With SCAN+rVV10, we obtain for a P-for-N substitution (PN) (site 2 of 7) in YSc5AlN7 (space group No. 8) (substitution level 1/14) (remark: doubtful: it includes the strain energy of another functional's geometry) an energy of substitution of 2.40 eV.
Calculations on a Sb-for-Te substitution (Sb_Te) in VTeSe4 (space group No. 12) (substitution level 1/6) with rVV10 yield a density of states N(E) averaged over approximately E_F ± 0.4 eV of 0.526 states/eV per atom, a spin polarization ratio near the Fermi energy of 59.30 %, a M_tot per cell of 6.217 μ_B and a largest on-site spin moment of 1.296 μ_B.
With r2SCAN meta-GGA, we obtain for SrWO4 (strontium tungstate) (space group No. 141) a mean atomic volume of 17.0 Å^3/atom.
Calculations on a (110)-oriented film of IrCoAl2 (~10 Å thick, outermost Al replaced by Cu) with DFT (PBEsol) yield a theoretical band gap E_g of 0.00 eV.
With HSE06 hybrid DFT, we obtain for Si substituting for O in LiNbO3-type ZnSnO3 (space group R3c) (1 in 24) a theoretical width of the largest electronic gap close to E_F of 1.605 eV and a theoretical E_gap (HOMO-LUMO) of 1.069 eV. Experimentally, undoped ZnSnO3 (R3c) has a band gap of 3.4 eV.
Calculations on CaBi (10-10) (space group No. 194) (4.2-Å-thick slab) with r2SCAN+SOC (remark: doubtful: it includes the strain energy of another functional's geometry) yield an E_surf of 0.55 J m⁻².
Calculations on ordered CaAl3.5Ga0.5 (space group No. 21) with r2SCAN meta-GGA yield a theoretical band gap E_g of 0.00 eV.
With SCAN+rVV10, we obtain for a neutral In vacancy in a sheet of InSbSSe2 (35-atom cell) a theoretical E_gap (HOMO-LUMO) of 0.000 eV.
With r2SCAN+D3(BJ), we obtain for TaW3Se7Te (space group No. 156) (remark: doubtful: the cells may be in different spin or electronic states, so their differences needn't come from the stated change) a density of states N(E) averaged over approximately E_F ± 0.4 eV of 0.244 states/eV per atom.
With r2SCAN meta-GGA, we obtain for a (001) film of PtCu4 (about 7 Å thick, with Fe for the outermost Cu) a magnetic moment per atom of 1.33 Bohr magnetons per atom.
With DFT (PBEsol), we obtain for ordered AgAlS0.5Te1.5 (space group No. 5) (remark: doubtful) a static dielectric constant of 10.6.
Calculations on the (001) surface of V2TiO5 (space group Cmcm) (14.6 Å film) with HSE06 hybrid DFT yield an E_surf of 1.15 J m⁻².